Computed values

| compound | case | functional | remark | result |
|---|---|---|---|---|
| F at the Σ5 (001) twist grain boundary in bcc Mo | 1 solute atom per 0.99 nm² | RPBE | only its sign in r2SCAN was checked against measurements | change in Griffith work of interfacial separation per solute atom (Rice-Wang, negative if embrittling), solute at the energetically preferred site on either fracture surface -3.40 eV |
| N interstitial at the Σ5 (210)/[001] symmetric tilt GB in Cu3Au-type Al3Sc | 1 solute atom per 1.12 nm² | RPBE | not checked against measurements | ΔW_sep per solute atom (Rice-Wang), as-cleaved solute site, negative for embrittlement -0.13 eV |